DFT results

HSE06 run on monoclinic HfO2 (space group P21/c), C on O's site next to Ta on Hf's site, charge -2, spin 1/2, on the O site with 4 Hf at a mean 2.20 Å, about C1 symmetry, nucleus: Ta with 1 C at 2.03 Å and 6 O at 2.08 to 2.28 Å, part of the defect and with the most spin finished: integrated spin magnetization in the atom's Voronoi volume = 0.613 electrons, Ns↑ − Ns↓ in the atom's PAW sphere = 0.071 electrons, spin-up minus spin-down p occupation in the atom's PAW sphere = 0.001 electrons, integrated d spin density inside the atomic PAW sphere = 0.602 electrons, f-electron spin density integrated over the atomic PAW sphere = 0.001 electrons